DFT results

According to r2SCAN-D4//ωB97X-D3(BJ), the gas-phase dissociation CF3OH → CF2OH + F (parent molecule: trifluoromethanol) (remark: not checked against measurements) has a bond dissociation energy (BDE) at 0 K of 5.30 eV.

At the r2SCAN+rVV10//PBE0-D3(BJ) level, the gas-phase reaction Al(C2H5)2F → Al(C2H5)F + C2H5 (remark: not checked against measurements) shows a molar reaction enthalpy at 298 K of 291.0 kJ mol⁻¹.